## chd* → cyclo[CH2CHCHCHCHCH]* + H* on the (111) facet of Ir precovered with 2.9 CH2CHCH2 per square nanometre, 1.03 nm² cell, chd: 1,3-cyclohexadiene
RPBE//rev-vdW-DF2 results
remark: the layer rearranges into a higher form than its reference, and a lower one may exist; any barrier to entering the layer is left out
TS energy vs. gas-phase reactant: 1.54 eV

## TaCl5(a) → TaCl4(a) + Cl(a) on Si-terminated TaSi2(10-12) predosed to a coverage of 13.8 H atoms/nm², slab cell with a surface area of 1.53 nm²
RPBE//rev-vdW-DF2 results
remark: the surface itself rearranges; any barrier to entering the layer is left out
TS energy vs. gas-phase reactant: 1.28 eV

## elementary step CH3CH(CH3)OH(ad) → CH3CH(CH2)OH(ad) + H(ad) on acac-modified Mo(110) (ligand density 2.3 nm⁻²), 1.75 nm² cell, acac: acetylacetonate
optB88-vdW//rev-vdW-DF2 results
remark: the same calculation in rev-vdW-DF2 missed its lab check on clean surfaces' barriers; the layer has a lower arrangement that the search missed; any barrier to entering the layer is left out
TS energy vs. gas-phase reactant: 0.37 eV

## CH3OH* → CH3O* + H* on Ru(10-15) with 2.2 trimethylenemethane units per nm² preadsorbed, 1.35 nm² cell, tmm: trimethylenemethane
rev-vdW-DF2 results
remark: this method missed its lab check on clean surfaces' barriers; the layer has a lower arrangement that the search missed; counts from the reactant's rearranged layer; the top may be too high, as its layer is in a higher form than the reactant's; the search may have missed a lower arrangement of the layer; any barrier to entering the layer is left out
TS energy vs. gas-phase reactant: -0.33 eV